compound & case & theory & shortest adsorbate–surface N–Cu distance [Å] \\
\hline
NH2 adsorbed on bare Cu(111) & coverage 1.14 per nm², intact & vdW-DF2 & 2.02 \\